We ran HSE06 on Fe₃CoPtNi₃ in No. 69 (remark: doubtful: the cell isn't fully relaxed) and found that its formation enthalpy is -0.3 eV atom⁻¹.

When Ti₈Si₂C₃N₃ in No. 164 is calculated with MACE-MPA-0 (machine-learned potential), the formation enthalpy is -1.2 eV atom⁻¹.

We ran GAM on Pb₆Te₃SeS₂ in No. 47 and found that its formation enthalpy is -0.3 eV atom⁻¹.

We ran MACE-MPA-0 (machine-learned potential) on Y2Ni2Al3Ga in Cm and found that its formation enthalpy is -0.7 eV atom⁻¹.

When CaIr2Al9 in P6/mmm is calculated with HSE06 (remark: doubtful: it includes the strain energy of another functional's geometry), the formation enthalpy is -0.6 eV atom⁻¹.

When Ti₄TaRu₃Cu₂ in No. 160 is calculated with r2SCAN, the formation enthalpy is -0.4 eV atom⁻¹.

When InAl₄P₅ in No. 82 is calculated with AM05 (remark: doubtful: it includes the strain energy of another functional's geometry), the formation enthalpy is -0.5 eV atom⁻¹.

We ran PET-OMat-S (machine-learned potential) on Nb4VRu in P4/mmm and found that its formation enthalpy is -0.1 eV atom⁻¹.

We ran PET-OMAD-S (machine-learned potential) on Sc₃Sn₂Si₃ in No. 189 and found that its formation enthalpy is -0.5 eV atom⁻¹.

When Ta₂TiO₆ in No. 8 is calculated with r2SCAN, the formation enthalpy is -3.1 eV atom⁻¹.

We ran rev-vdW-DF2 on Ru₄Cu₃Al₇ in No. 123 and found that its formation enthalpy is -0.5 eV atom⁻¹.

We ran MACE-MPA-0 (machine-learned potential) on Hf₃Zr₂S₆Se₄ in No. 8 (remark: doubtful: it includes the strain energy of another functional's geometry) and found that its formation enthalpy is -1.5 eV atom⁻¹.

We ran r2SCAN on Y₃CuPd₃Ga₄ in No. 44 and found that its formation enthalpy is -0.8 eV atom⁻¹.

We ran WC on GaAl2P3 in Cc (remark: doubtful: it includes the strain energy of another functional's geometry) and found that its formation enthalpy is -0.5 eV atom⁻¹.

When Mg₄CdHgSe₆ in No. 1 is calculated with r2SCAN, the formation enthalpy is -1.1 eV atom⁻¹.

When Sn3PtS7Te in R3m is calculated with LAK (remark: doubtful: it includes the strain energy of another functional's geometry), the formation enthalpy is -0.4 eV atom⁻¹.